Calculated properties

When CoB (No. 62) (+1.5% biaxial strain in the (100) plane) is calculated with TM, the electronic density of states near the Fermi level (within about 0.2 eV) is 0.190 states/eV per atom, the strain energy per atom is 5.239 meV per atom and the mean biaxial stress (tension positive) is 7.717 GPa.
We ran r2SCAN meta-GGA on MoCo2Cu (I4/mmm) and found that its electronic density of states near the Fermi level (within about 0.2 eV) is 0.574 states/eV per atom and its mean magnitude of the group velocity on the Fermi surface is 3.821 10⁵ m/s.
We ran HSEsol on NbRuCoAl (No. 47) and found that its electronic density of states near the Fermi level (within about 0.2 eV) is 0.312 states/eV per atom, its spin polarization near E$_{F}$ is 77.45 % and its maximum spin magnetic moment on a single atom is 1.567 Bohr magnetons.
We ran MS1 on CrPt$_{6}$Sn (No. 123) and found that its electronic density of states near the Fermi level (within about 0.2 eV) is 0.868 states/eV per atom, its spin polarization near E$_{F}$ is 49.23 % and its maximum spin magnetic moment on a single atom is 2.835 Bohr magnetons.
When PbCrF$_{6}$ (No. 166) is calculated with BEEF-vdW, the electronic density of states near the Fermi level (within about 0.2 eV) is 0.802 states/eV per atom, the spin polarization near E$_{F}$ is 100 % and the maximum spin magnetic moment on a single atom is 1.967 Bohr magnetons.
We ran HISS on CoCu$_{5}$Al$_{4}$ (No. 156) (remark: doubtful: the run may have ended in a false, metastable or unconverged electronic or spin state) and found that its electronic density of states near the Fermi level (within about 0.2 eV) is 0.247 states/eV per atom, its spin polarization near E$_{F}$ is -3.05 % and its maximum spin magnetic moment on a single atom is 1.934 Bohr magnetons.
When InB$_{3}$NP$_{3}$ (No. 6) (at 9 GPa) is calculated with HSE06 hybrid DFT, the electronic density of states near the Fermi level (within about 0.2 eV) is 0.127 states/eV per atom.
We ran DFT (PBEsol) on RhCuSn$_{3}$ (No. 107) (on the lattice of RhCuAl3) and found that its electronic density of states near the Fermi level (within about 0.2 eV) is 0.470 states/eV per atom.
When MnFe (P-6m2) (P-6m2 order with 56% unlike pairs) is calculated with HSE06 hybrid DFT, the electronic density of states near the Fermi level (within about 0.2 eV) is 0.693 states/eV per atom.
When NbRh$_{2}$Zn (No. 139) (+1.8% shear strain between [001] and [110]) is calculated with r2SCAN meta-GGA, the electronic density of states near the Fermi level (within about 0.2 eV) is 0.351 states/eV per atom, the mean magnitude of the group velocity on the Fermi surface is 5.894 10⁵ m/s, the strain energy per atom is 1.609 meV per atom and the shear stress τ is 1.953 GPa.
When InGa$_{2}$AlP$_{2}$N$_{2}$ (No. 3) (+1% uniaxial strain along [010]) is calculated with AM05, the electronic density of states near the Fermi level (within about 0.2 eV) is 0.077 states/eV per atom.
We ran DFT (PBEsol) on NiPd$_{2}$Sn$_{4}$ (No. 8) (-3% biaxial strain in the (010) plane) and found that its electronic density of states near the Fermi level (within about 0.2 eV) is 0.384 states/eV per atom, its strain energy per atom is 17.54 meV per atom and its mean biaxial stress (tension positive) is -5.197 GPa.
When Hf$_{4}$AgIn$_{3}$ (No. 139) (+3% biaxial strain in the (100) plane, other dimensions held) is calculated with mBEEF, the electronic density of states near the Fermi level (within about 0.2 eV) is 0.765 states/eV per atom.
We ran r2SCAN meta-GGA on Au$_{4}$CoGa (No. 65) and found that its electronic density of states near the Fermi level (within about 0.2 eV) is 0.318 states/eV per atom, its spin polarization near E$_{F}$ is -5.44 %, its Voigt–Reuss–Hill shear modulus is 22.83 GPa, its VRH-averaged elastic modulus E is 65.02 GPa, its maximum spin magnetic moment on a single atom is 1.959 Bohr magnetons and its polycrystalline Poisson's ratio ν (Hill average) is 0.424.
We ran HSE06 hybrid DFT on TiZnPb$_{2}$ (No. 123) and found that its electronic density of states near the Fermi level (within about 0.2 eV) is 0.475 states/eV per atom, its Voigt–Reuss–Hill shear modulus is 19.44 GPa, its VRH-averaged elastic modulus E is 53.35 GPa, its stiffness matrix element C11 is 103.4 GPa, its stiffness matrix element C12 is 38.94 GPa and its stiffness matrix element C13 is 56.78 GPa.
We ran r2SCAN meta-GGA on IrNi5 (P-62m) (+1.5% biaxial strain in the (0001) plane) and found that its electronic density of states near the Fermi level (within about 0.2 eV) is 1.273 states/eV per atom, its spin polarization near E$_{F}$ is -75.89 %, its maximum spin magnetic moment on a single atom is 0.895 Bohr magnetons, its orbital moment of the most magnetic element is 0.127 Bohr magnetons, its strain energy per atom is 7.237 meV per atom and its mean biaxial stress (tension positive) is 6.053 GPa.
We ran TM on Ti$_{2}$ZnGa (No. 123) (+3.6% biaxial strain in the (001) plane, other dimensions held) and found that its electronic density of states near the Fermi level (within about 0.2 eV) is 0.921 states/eV per atom, its strain energy per atom is 27.19 meV per atom and its mean biaxial stress (tension positive) is 8.402 GPa.
We ran HISS+SOC on PdPt$_{3}$In$_{4}$ (No. 229) (+1.5% uniaxial strain along [110], other dimensions held) and found that its electronic density of states near the Fermi level (within about 0.2 eV) is 0.282 states/eV per atom, its strain energy per atom is 2.846 meV per atom and its σ$_{uniaxial}$ (tensile > 0) is 3.266 GPa.
We ran r2SCAN meta-GGA on InBiSe$_{2}$ (No. 123) (remark: doubtful) and found that its electronic density of states near the Fermi level (within about 0.2 eV) is 0.422 states/eV per atom and its mean magnitude of the group velocity on the Fermi surface is 5.025 10⁵ m/s.
We ran TM on Heusler TiCu$_{2}$Al (+2.4% biaxial strain in the (111) plane, other dimensions held) and found that its electronic density of states near the Fermi level (within about 0.2 eV) is 0.442 states/eV per atom and its mean magnitude of the group velocity on the Fermi surface is 4.826 10⁵ m/s.
When Pt$_{3}$Al (No. 221) (-1.6% biaxial strain in the (110) plane) is calculated with LAK, the electronic density of states near the Fermi level (within about 0.2 eV) is 0.655 states/eV per atom, the mean magnitude of the group velocity on the Fermi surface is 3.976 10⁵ m/s, the strain energy per atom is 8.748 meV per atom and the mean biaxial stress (tension positive) is -5.739 GPa.
We ran DFT-LDA on In$_{2}$Se (No. 42) (at 1.5 GPa) and found that its electronic density of states near the Fermi level (within about 0.2 eV) is 0.343 states/eV per atom and its mean magnitude of the group velocity on the Fermi surface is 7.613 10⁵ m/s.
We ran HLE17 on Cu$_{2}$GeS$_{3}$ (No. 44) (+4.5% biaxial strain in the (100) plane, other dimensions held) and found that its electronic density of states near the Fermi level (within about 0.2 eV) is 0.046 states/eV per atom.
We ran DFT-LDA on LiGe2 (R-3m) (+1% uniaxial strain along [0001]) and found that its electronic density of states near the Fermi level (within about 0.2 eV) is 0.332 states/eV per atom, its mean magnitude of the group velocity on the Fermi surface is 7.687 10⁵ m/s, its strain energy per atom is 0.269 meV per atom and its σ$_{uniaxial}$ (tensile > 0) is 0.495 GPa.
We ran r2SCAN meta-GGA on SrCaFeGeO6 (F-43m) and found that its electronic density of states near the Fermi level (within about 0.2 eV) is 0.155 states/eV per atom, its spin polarization near E$_{F}$ is 99.20 % and its maximum spin magnetic moment on a single atom is 3.440 Bohr magnetons.
When In4SrAs2 (R-3m) (on the lattice of Li4SrAs2) is calculated with r2SCAN meta-GGA, the electronic density of states near the Fermi level (within about 0.2 eV) is 0.573 states/eV per atom.
We ran r2SCAN meta-GGA on Fe4PtPd (F-43m) (spins up-up-down-down) and found that its electronic density of states near the Fermi level (within about 0.2 eV) is 0.860 states/eV per atom, its maximum spin magnetic moment on a single atom is 2.524 Bohr magnetons and its energy referenced to the calculation started from parallel spins is 386.3 meV per Fe atom.
We ran r2SCAN meta-GGA on Au$_{7}$Ni$_{2}$ (No. 162) (remark: doubtful: the average over energy may be far from the value at the Fermi level itself, and can even change the other way) and found that its electronic density of states near the Fermi level (within about 0.2 eV) is 0.587 states/eV per atom.
We ran r2SCAN+SOC on CuAl2-type AgIn$_{2}$ (+1.5% uniaxial strain along [001]) and found that its electronic density of states near the Fermi level (within about 0.2 eV) is 0.374 states/eV per atom.
We ran LDA (VWN) on PtCu$_{3}$ (No. 221) and found that its electronic density of states near the Fermi level (within about 0.2 eV) is 0.474 states/eV per atom.
We ran DFT (PBEsol) on GaSnBi (No. 107) (+0.5% biaxial strain in the (100) plane) and found that its electronic density of states near the Fermi level (within about 0.2 eV) is 0.505 states/eV per atom, its mean magnitude of the group velocity on the Fermi surface is 11.15 10⁵ m/s, its strain energy per atom is 0.159 meV per atom and its mean biaxial stress (tension positive) is 0.271 GPa.
We ran AM05 on Ru$_{2}$CuAl$_{6}$ (No. 12) (+2.4% uniaxial strain along [100]) and found that its electronic density of states near the Fermi level (within about 0.2 eV) is 0.218 states/eV per atom.